Calculated properties

At the r2SCAN+rVV10 level, Cu2MgTe2 (space group R-3m) shows a ρ_calc of 6.08 g/cm³ and an E_coh of 3.33 eV/atom.
According to r2SCAN+U, MnRhO3 (space group Cc) has a ρ_calc of 6.55 g/cm³ and a density of states at the Fermi energy of 0.071 per eV per atom.
According to r2SCAN+rVV10, C12ClF15Si4 (space group P1, triclinic) has a ρ_calc of 2.22 g/cm³ and an E_coh of 5.99 eV/atom.
Measurements on VO2 (P21/c) find a density of 4.65 g/cm³. At the r2SCAN+U level, vanadium(IV) oxide (VO2) (space group Cm, monoclinic) shows a ρ_calc of 4.70 g/cm³ and a signed distance to the hull of all other phases (positive above) of 50 meV/atom.
At the r²SCAN level, N2ScTa (space group P63/mmc, hexagonal) shows a ρ_calc of 9.83 g/cm³, an E_coh of 7.26 eV/atom and a density of states at the Fermi energy of 0.01 per eV per atom.
According to PBE, Al2Li5Os2Tm (space group R-3m, rhombohedral) has a ρ_calc of 6.22 g/cm³, a signed distance to the hull of all other phases (positive above) of 129 meV/atom and a density of states at the Fermi energy of 0.68 per eV per atom.
At the r²SCAN level, Ca3HgO6Pb (space group R-3c, rhombohedral) shows a ρ_calc of 6.63 g/cm³, a signed distance to the hull of all other phases (positive above) of 196 meV/atom and an E_coh of 4.42 eV/atom.
At the PBE level, Rb3Sn4Tl (space group Ama2, orthorhombic) shows a ρ_calc of 4.31 g/cm³ and an E_coh of 2.36 eV/atom.